{"compound": "InW2N5", "space_group": "Pnnm", "method": "r2SCAN meta-GGA", "magnetic moment per atom [Bohr magnetons per atom]": 0.00}
{"compound": "Mn3ZrN3", "space_group": "P63/mmc", "method": "r2SCAN meta-GGA", "magnetic moment per atom [Bohr magnetons per atom]": 0.62}
{"compound": "Ni2IrO5", "space_group": "C2/m", "method": "r2SCAN+U", "magnetic moment per atom [Bohr magnetons per atom]": 0.00}
{"compound": "Ba3V4Ag3", "space_group": "P21/m", "method": "r2SCAN meta-GGA", "remark": "the magnetic order is undecided", "magnetic moment per atom [Bohr magnetons per atom]": 0.36}
{"compound": "Ti3PbN", "space_group": "Pm-3m", "method": "r2SCAN meta-GGA", "magnetic moment per atom [Bohr magnetons per atom]": 0.63}
{"compound": "Fe12ThO20", "space_group": "F23", "method": "r2SCAN+U", "magnetic moment per atom [Bohr magnetons per atom]": 0.00}
{"compound": "Zn2MnWS6", "space_group": "Pc", "method": "r2SCAN+rVV10", "magnetic moment per atom [Bohr magnetons per atom]": 0.00}
{"compound": "Li5BiO", "space_group": "P21/c", "method": "r2SCAN meta-GGA", "magnetic moment per atom [Bohr magnetons per atom]": 0.00}
{"compound": "Ag2Nb2S5", "space_group": "Cmcm", "method": "r2SCAN+rVV10", "magnetic moment per atom [Bohr magnetons per atom]": 0.00}
{"compound": "Cr2WO4Cl4", "space_group": "I41/amd", "method": "r2SCAN+U", "magnetic moment per atom [Bohr magnetons per atom]": 0.00}
{"compound": "YWSbO7", "space_group": "P21/c", "method": "r2SCAN+rVV10", "magnetic moment per atom [Bohr magnetons per atom]": 0.00}
{"compound": "Cu3IrO5", "space_group": "P63/mmc", "method": "r2SCAN meta-GGA", "remark": "the magnetic order is undecided", "magnetic moment per atom [Bohr magnetons per atom]": 0.14}